DFT results

compound; symmetry; method; real relative permittivity (n² − k²) at 633 nm; dielectric loss factor ε″ at 633 nm wavelength
cubic antiperovskite PdCu3N; -; r²SCAN; 19; 15
AgZnGa; C2/m; r²SCAN; -19; 19
CaSc2; P4/nmm; r²SCAN; -7.8; 12
PdPt2B; Imma; r²SCAN; -4.1; 20
La2Rh2Zn3; C2/m; r²SCAN; 2.4; 18
Y3C2Sb; P63/mmc; r²SCAN; 4.1; 13
Ru6Ga5Ge; Cmmm; r²SCAN; 2.9; 5.1
YRhSi; P21/c; r²SCAN; 3.9; 18
V3Co5; Cmmm; r²SCAN; 9.0; 30
Zr4Rh3Ir; I4/mmm; r²SCAN; -3.4; 10
CeCrGe3; P63/mmc; r²SCAN; 8.1; 27
Ca5MgAg4; P4/mmm; r²SCAN; -8.2; 7.1
bcc La; -; r²SCAN; -12; 22
Y4Pd2Cu; R-3m; r²SCAN; -4.5; 7.7
Ca3Zn2Al9; Immm; r²SCAN; -3.0; 32
Ag2Zn5; C2/m; r²SCAN; -22; 22
AuBe12; I4/mmm; r²SCAN; 4.0; 15
Y2Zn; I4/mmm; r²SCAN; -1.4; 14
In3Ga4Ge2; P-62m; r²SCAN; -46; 41
K3Ag2F7; Ccce; r²SCAN; -1.1; 0.48
Nb2CoB2; P4/mbm; r²SCAN; 6.4; 24
HfZrPd3; C2/m; r²SCAN; 2.6; 12
CaMg2Pt; Pnma; r²SCAN; -11; 12
Zr6RhPd; R-3; r²SCAN; -8.6; 28